First-principles data

## gas-phase reaction Cr(PF3)4 → Cr(PF3)3 + PF3
ωB97M-V//PBE0-D3(BJ) results
remark: this method missed its lab check; unsure, as CCSD(T) disagrees; a ground state's spin is unsure
ΔH_diss(298 K) of the bond: 123.6 kJ/mol
Gibbs energy change on reaction at 298 K and 1 bar: 54 kJ/mol
Gibbs energy change on reaction at 500 K and 1 bar: 7 kJ/mol
Gibbs energy change on reaction at 700 K and 1 bar: -40 kJ/mol

## gas-phase reaction ZnMe(acac) → ZnMe + acac, acac: acetylacetonato
r2SCAN-D4//PBE0-D3(BJ) results
remark: not checked against measurements
ΔH_diss(298 K) of the bond: 400.1 kJ/mol